cubic SrHfO3 by LDA (remark: doubtful: it includes the strain energy of another functional's geometry) -> energy difference ΔE with respect to the I4/mcm phase 39.79 meV atom⁻¹
LaAlO3 in Imma by PBE -> energy difference ΔE with respect to the I4/mcm phase -0.54 meV atom⁻¹